We ran PBEsol on the band of the symmetric Hf-O stretch of O bonded to C and Hf (mixed with the O-C stretch of CH3 bonded to O; one mode per cell) at the reacting site after the step O-Hf(OMe)3* + H2S → O-Hf(OMe)2(SH)* + MeOH (earlier: Hf(OMe)4 monomer binds at O-H and loses OMe as MeOH) on α-cristobalite SiO2(101) slab bearing 4.9 single silanols (≡Si-OH) per square nanometer of surface (1.6 nm² supercell) (remark: the product may have lower forms) and found that its average length of the stretching bonds is 1.921 Å. We ran r²SCAN+rVV10 on the band of the antisymmetric N-C stretch of CH3 bonded to N (mixed with the bend of CH bonded to two C and Hf; rock of CH3 bonded to N; the 3rd highest in wavenumber of 3 such; one mode per cell) at the reacting site after the step HfCp(NMe2)3 → Hf(C5H5)(NMe2)2* + NMe2* on Si(100)-p(2×2) (clean, buckled dimers) (1.2 nm² supercell) (remark: the product may have lower forms) and found that its average length of the stretching bonds is 1.481 Å, its Cartesian force constant of the bonded pair projected onto the bond axis is 16.8 eV/Å² and its contribution of the assigned motion to the band is 40 %. When the band of the antisymmetric C-H stretch of CH2 bonded to C and N (mixed with the C-H stretch of CH3 bonded to N; 2 modes per cell) at the reacting site after the step N-Hf(NH2)(NEtMe)2* + NH3 → N-Hf(NH2)2(NEtMe)* + HNEtMe (earlier: Hf(NEtMe)4 binds at N-H and loses NEtMe as HNEtMe, then NH3 replaces the grafted group's NEtMe with NH2, releasing HNEtMe) on β-Si3N4(0001) with 6.0 NH2 and 6.0 NH per nm² (1.5 nm² cell) is calculated with PBEsol (remark: the product may have lower forms), the average length of the stretching bonds is 1.118 Å. When the band of the antisymmetric C-H stretch of CH2 bonded to C and Zn (mixed with the antisymmetric C-H stretch of CH3 bonded to C; one mode per cell) at the reacting site after the step ZnEt2 → ZnEt* + Et* on clean Ru(0001) (1.0 nm² supercell) is calculated with PBEsol (remark: the product may have lower forms), the average length of the stretching bonds is 1.105 Å.